First-principles data

We ran B3LYP-D4/C-PCM with no outer waters on [CrO2(O2)(H2O)] in aqueous solution (roughly trigonal bipyramidal, singlet, ligand bound by 2 O; ligand, in any protonation state: peroxide) and found that its shortest Cr–O(ligand) bond length is 1.793 angstrom, its longest bond length from Cr to the ligand's O is 1.843 Å, its chromium–oxo bond distance is 1.573 angstrom and its Cr–OH2 bond length is 1.987 angstrom.
We ran r²SCAN with semicore states on an O atom (bonded to 1 In, 1 Ga and 2 Zn at 1.90 to 2.21 Å) in InGaZnO4 with an amorphous structure (quenched structure 7, no defects) (remark: such values missed their lab check; a learned potential made the glass) and found that its ¹⁷O quadrupolar coupling constant C_Q is 1.74 MHz.
We ran r2SCAN on AlN (aluminum nitride) [P6_3mc] (wurtzite-type, stretched along [2-1-13] with transverse and shear stresses relaxed to zero) and found that its stored elastic energy at 26.2% elongation is 489.5 meV per atom.
When the gas-phase EI fragmentation pathway TaOF3 + e⁻ → TaOF2 + F⁺ + 2e⁻ is calculated with PBE0-D3(BJ)//ωB97X-D3(BJ) (remark: not checked against measurements), the thermochemical threshold at 0 K is 23.85 eV.
When the reaction BH2OH* → BH2* + OH* on Mo(111) is calculated with harmonic transition-state theory on rev-vdW-DF2 (remark: this method missed its lab check on barriers), the decadic logarithm of the forward rate coefficient in s⁻¹ at 200 °C is 9.9, the decadic logarithm of the forward rate coefficient in s⁻¹ at 300 °C is 10.5, the decadic logarithm of the forward rate coefficient in s⁻¹ at 400 °C is 10.9, the log10 of the backward rate constant in site⁻¹ s⁻¹ at 300 °C and unit coverages is 5.9 and the reactive sticking coefficient at 300 °C (log10) is 0.0.
When Pca2₁ HfO2 with 12.5% Y on cation sites and 6.25% F on anion sites (zero pressure, one Hf28Y4O60F4 SQS) is calculated with r2SCAN, the direction-averaged clamped-strain static permittivity is 20.7, the κ along the long axis a (static, fixed strain) is 18.8, the ε_22^S (static) is 21.6 and the low-frequency dielectric constant along [001], the polar axis, at constant strain is 21.6.
When the gas-phase reaction SiCl3OCH(CH2N(CH3)2)(CH3) → CH3N(CH3)CH2C(CH3)O + SiHCl3 is calculated with transition-state theory on r²SCAN-D4//PBE0-D3(BJ) with Lindemann falloff (remark: the same calculation in ωB97M-V missed its lab check on main-group rates), the log10 of the rate constant in s⁻¹ at 300 °C in 100 Pa of N2 is -9.2.
When a Zn atom (bonded to 4 O; 3.82 Å from the defect) at interstitial H (charge -1; as H on metal; nearest metals Zn at 1.7 Å, Zn at 1.8 Å, Zn at 2.2 Å, Zn at 2.7 Å and Zn at 2.9 Å) in a-InGaZnO (In:Ga:Zn = 1:1:4) is calculated with HSE06 on r²SCAN geometries (remark: such values missed their lab check; a learned potential made the glass; usually not the lowest form at this charge; the sign means little, as η is near 1), the ⁶⁷Zn NQCC (C_Q) is 10.9 MHz.
We ran HSE06 on r²SCAN geometries on an O atom (bonded to 1 In and 2 Ga; 3.79 Å from the defect) at interstitial H (charge -1; as a hydroxyl; nearest metals Ga at 2.5 Å, In at 2.7 Å, Ga at 2.8 Å, In at 3.1 Å and Ga at 3.3 Å) in amorphous InGaO_x (In/Ga = 1/1) (remark: such values missed their lab check; a learned potential made the glass; it may ionize in a larger cell; metals trap two of the electrons, and in HSE06 such forms are almost never as stable as charge +1; includes a lasting rearrangement of the glass) and found that its ¹⁷O quadrupolar coupling constant C_Q is 4.43 MHz.
We ran ωB97M-V/SMD//B3LYP-D4 on the aqueous oxidation of the Si-Si bond of Si(OSiH3)2(SiH3)-SiH3 (a cluster model of silicon under its native oxide) by H2O2 (3 extra explicit H2O, [etchant] = 1 M, multistep oxidation pathway) (remark: this method missed its lab check) and found that its ΔE_elec of the reactant complex vs. separated reactants is -28.8 kJ/mol, its E_el(TS1) − E_el(separated reactants) for Si–O bond formation with H transfer is 6.1 kJ/mol, its electronic energy of the adduct intermediate relative to the separated reactants is 4.3 kJ/mol, its electronic energy of the second transition state relative to the separated reactants (Si-O forms, Si-Si breaks, O-O breaks and H transfer) is 38.4 kJ/mol and its ΔE_el(separated reactants → product complex) is -585.4 kJ/mol.
When aqueous [Cu(SO4)(OH)]²⁻ (linear, singlet, ligand bound by 1 sulfuryl O; ligand, in any protonation state: sulfate) is calculated with ωB97M-V/SMD//B3LYP-D4 with 12 explicit outer waters, the Σq_IAO(outer H2O) is -0.56 e.
We ran ωB97M-V//ωB97X-D3(BJ) on the gas-phase dissociative electron attachment e⁻ + HfCl3(OSiMe3) → HfCl3⁻ + OSiMe3 (remark: not checked against measurements) and found that its thermochemical threshold at 0 K is 4.85 eV.
When the reaction HBr(g) → Br(surface) + 1/2 H2(g) on initially bare Si(100), with buckled dimers (p(2×2)), after adsorbing 3.4 Br per nm² (1.18 nm² cell) is calculated with HSE06//r²SCAN+rVV10 (remark: r2SCAN+rVV10 missed its lab check on metals), the mean energy of reaction for building up this coverage from zero is -1.75 eV.
When gaseous ZrC10H27N3Si in the saturated vapor over solid Zr2(C6H15NSi)2(NMe2)4 (C6H15NSi has SMILES CC(C)(C)[Si](C)(C)[N-2]) (molecular crystal, space group P21/c, Z = 2 in the primitive cell) is calculated with r²SCAN+rVV10//rev-vdW-DF2 (remark: the same calculation in rev-vdW-DF2 missed its lab check on differences between like compounds; melting and decomposition are ignored; a very soft mode may overstate the entropy and pressure), the y_i at T_sat(1 Torr) is 1.2e-21.
We ran scalar-relativistic Hartree-Fock on a pair of neutral As and Ba atoms in vacuum (lowest electronic state found, relative to the separated-atom limit) (remark: not checked against measurements) and found that its energy relative to the separated atoms at R = 2.2 Å is 2.400 eV and its energy relative to the separated atoms at R = 2.4 Å is 0.898 eV.
We ran ωB97M-V//ωB97X-D3(BJ) on gaseous W(CO)2(N2) (name: dicarbonyl(dinitrogen)tungsten) and found that its ground-state 2S + 1 value is 1.
When a free-standing 0.45 nm diameter [001] nanowire of TiAl [P4/mmm] (indices of the four-atom cell, 4 atoms per repeat, as Al2Ti2) is calculated with r2SCAN (remark: magnetic here, unlike the bulk, perhaps spuriously), the largest local magnetic moment on any atom is 1.12 μ_B, the minimum local magnetic moment (negative if antiparallel to the largest) is -0.04 μ_B and the net magnetic moment per 4-atom cell (sum of atomic moments) is 2.16 μ_B.
We ran transition-state theory on CCSD(T)//PBE0-D3(BJ) on the gas-phase reaction Rh(Me-amd)(CO)2 + H2 → RhH(CO)2 + HMe-amd (Me-amd: N,N'-dimethylacetamidinato) (remark: not checked against measurements; the saddle lies below the separated products; a lower saddle may have been missed; oxidative addition wasn't searched) and found that its log10 of the pseudo-first-order rate coefficient (s⁻¹) at 200 °C under 100 Pa of the co-reactant is -5.3, its log10 of the pseudo-first-order rate coefficient (s⁻¹) at 300 °C under 100 Pa of the co-reactant is -3.7 and its log10 of the pseudo-first-order rate coefficient (s⁻¹) at 400 °C under 100 Pa of the co-reactant is -2.6.
We ran r²SCAN+SOC + Boltzmann transport with a constant relaxation time on TaTe4 (tantalum tetratelluride) [P4/mcc] (r2SCAN lattice parameters and atomic positions) (remark: the same calculation in r2SCAN missed its lab check on Hall coefficients for a constant mean free path; without dispersion, so weakly bound layers or chains may lie too far apart; so anisotropic that a polycrystal's value can lie far from the mean) and found that its low-field Hall coefficient R_0 for H ∥ a at T = 295 K is -5.84 ×10⁻¹⁰ m³/C, its low-field ordinary Hall coefficient R_H at 295 K for B ∥ c is -37.2 ×10⁻¹⁰ m³/C and its orientationally averaged weak-field ordinary Hall coefficient at 295 K is -16.3 ×10⁻¹⁰ m³/C.
We ran harmonic transition-state theory on r²SCAN+rVV10//rev-vdW-DF2 on the ligand-dissociation step Ir(cyclo[CCHCHCHCH])* ⟶ Ir* + cyclo[CCHCHCHCH]* at the Ir(211) surface (remark: the same calculation in rev-vdW-DF2 missed its lab check on barriers) and found that its decadic logarithm of the forward rate coefficient in s⁻¹ at 200 °C is -1.9, its decadic logarithm of the forward rate coefficient in s⁻¹ at 300 °C is 0.7, its decadic logarithm of the forward rate coefficient in s⁻¹ at 400 °C is 2.6 and its log10 of the backward rate constant in site⁻¹ s⁻¹ at 300 °C and unit coverages is 1.9.
When a two-layer H-MoTe2 slab in parallel orientation shearing from AbA-BcB to AbA-CaC stacking order (P_⊥ = 0.5 GPa, sites bottom → top, anions uppercase) is calculated with rev-vdW-DF2 (remark: not checked against measurements), the lattice parameter fixed to that of the isolated monolayer is 3.523 angstrom, the shift in the vacuum electrostatic potential step, Δ(V_above − V_below) is 131.9 mV, the out-of-plane 2D switchable polarisation (magnitude of ΔP_z/2) is 0.584 pC/m, the monolayer 2D elastic constant C11 is 88.5 N/m and the monolayer 2D elastic constant C12 is 19.6 N/m.
When the complexation of aqueous [ReO3(OH)(H2O)] by H2O2 to form [ReO2(O2)(OH)(H2O)] with loss of H2O (ligand, in any protonation state: peroxide) is calculated with ωB97M-V/SMD//B3LYP-D4 with 12 explicit outer waters (remark: not checked against measurements, and ωB97M-V/SMD's mean absolute error on binding constants is 1.8 log units; a species may have a lower form; a species often fell apart among outer waters), the log K value for the reaction at 25 °C is -1.8 and the standard Gibbs energy of reaction (Δ_rG°) at 25 °C is 10.2 kJ/mol.
We ran r2SCAN on a pair made of nitrogen substituting for oxygen and antimony substituting for tin (N_O–Sb_Sn) in cassiterite (stannic oxide) (charge 0, atom: O with 1 Sb at 2.03 Å and 2 Sn at 2.10 to 2.11 Å, 2.0 Å from the defect) and found that its QTAIM atomic charge of O in the ground state is -1.27 e and its change in O Bader charge relative to the perfect crystal is 0.02 e.
When a Si vacancy with added H near the interface of SiO2 on the polar faces of 4H-SiC (d = 3.2 Å into 4H-SiC, interface 1: SiO2/Si-face 4H-SiC(0001)) is calculated with r2SCAN (remark: one site in one model; a metastable level in HSE06; the defect moves or rebonds away from this site; a broken-symmetry spin state; the same calculation in HSE06 missed its lab check), the E(+1/0) − E_V in terms of the 4H-SiC valence band edge is 0.70 eV.
When gaseous Zr(NH2)3(NMe2) (name: triamido(dimethylamido)zirconium) is calculated with binary-encounter-Bethe (BEB) theory on Hartree-Fock orbitals with an ωB97M-V threshold (remark: not checked against measurements; Hartree-Fock's electronic state may differ from DFT's), the electron-impact ionization rate constant (Maxwellian EEDF, T_e = 2 eV) is 7.2e-16 m³/s, the electron-impact ionization rate constant (Maxwellian EEDF, T_e = 3 eV) is 4.9e-15 m³/s, the electron-impact ionization rate constant (Maxwellian EEDF, T_e = 5 eV) is 2.8e-14 m³/s and the electron-impact ionization rate constant (Maxwellian EEDF, T_e = 10 eV) is 1.4e-13 m³/s.
When a freestanding NW (wire axis ∥ [100], D = 0.95 nm) of IrSi (iridium monosilicide) [Pnma] (28 atoms per unit cell, composition Ir14Si14) is calculated with PBEsol + non-self-consistent spin-orbit coupling on rescaled r²SCAN geometries, the N(E_F) is 0.623 states/(eV atom).
We ran transition-state theory with Eckart tunneling on r²SCAN-D4//ωB97X-D3(BJ) on the gas-phase oxidative addition Rh(CH2CHCH2)(CO)2 + HCl → RhH(CH2CHCH2)Cl(CO)2 (remark: the same calculation in ωB97M-V missed its lab check on rates; may be far slower at low pressure) and found that its base-10 logarithm of the limiting high-pressure rate constant k_∞ in cm³ molecule⁻¹ s⁻¹ at 100 °C is -18.4, its base-10 logarithm of the limiting high-pressure rate constant k_∞ in cm³ molecule⁻¹ s⁻¹ at 200 °C is -17.3, its base-10 logarithm of the limiting high-pressure rate constant k_∞ in cm³ molecule⁻¹ s⁻¹ at 300 °C is -16.5 and its base-10 logarithm of the limiting high-pressure rate constant k_∞ in cm³ molecule⁻¹ s⁻¹ at 400 °C is -16.0.
When an ordered monolayer of the silanetriol C10H7F17O3Si (O-H* + R-Si(OH)3 → O-Si(OH)2R* + H2O, R = 1H,1H,2H,2H-perfluorodecyl) on β-Si3N4(0001) surface with 6.0 OH/nm² and 6.0 NH/nm² (molecular coverage 2 nm⁻², 1 per periodic cell) is calculated with rev-vdW-DF2 (remark: this kind of calculation missed its lab check; the silanes aren't cross-linked), the monolayer thickness (top atom of the uncoated surface to top atom of the molecules, excluding H) is 9.4 angstrom.
We ran r2SCAN on the Rh-Ga compound RhGa3 [P4_2/mnm] (r2SCAN lattice parameters and atomic positions) and found that its product of bulk resistivity and electron mean free path for current along a, with constant mean free path is 79.2 ×10⁻¹⁶ Ω m², its ρ₀λ product along c (constant mean free path approximation) is 40.2 ×10⁻¹⁶ Ω m² and its resistivity scaling figure of merit ρλ (constant-λ approximation, from orientation-averaged σ) is 59.8 ×10⁻¹⁶ Ω m².
When wurtzite-type AlN with magnesium substituted on 16.7% and tantalum on 8.33% of the cation sites ((0001) epitaxial film, biaxial strain of -2%, alloy modelled by one Al36Mg8Ta4N48 SQS, spatially uniform P reversal passing through hexagonal BN-like layers) is calculated with r²SCAN+rVV10 (remark: not checked against measurements), the polarization switching barrier is 476.2 meV per formula unit, the reaction energy of polarization switching, E_final − E_initial, without dopant rearrangement is 6.5 meV per formula unit and the spontaneous polarization P_s (half the switched charge along c) is 137.5 μC cm⁻².
We ran B3LYP-D4/C-PCM on the first transition state in the aqueous cleavage of the Si-Si bond of Si(SiH3)F2-SiH3 (a cluster model of silicon) by water (helped by F⁻) (3 further explicit waters, etchant at 1 mol/L, associative path; at this point: Si-O forms and 2 H transfers) and found that its silicon–silicon separation along the bond to the leaving group is 2.355 angstrom, its magnitude of the unstable-mode frequency is 675 cm^-1, its length of the partially formed Si-O bond is 1.931 angstrom and its angle between the incoming and leaving groups at the reaction center is 91 degrees.
We ran rev-vdW-DF2//r²SCAN+rVV10 on the reaction Hf(HCOO)* + 3 Cl* → Hf vacancy + HfCl3(HCOO)(g) at a top Hf atom (originally bonded to 4 O and 3 Cl) on Cl-terminated m-HfO2(-111) (9.2 Cl nm⁻²) (surface area of 1.31 nm² per cell) (remark: not checked against measurements; a state may be metastable; includes the strain of a crowded layer; may include a rearrangement of the surface) and found that its energy change on desorption of the etch product is 1.90 eV.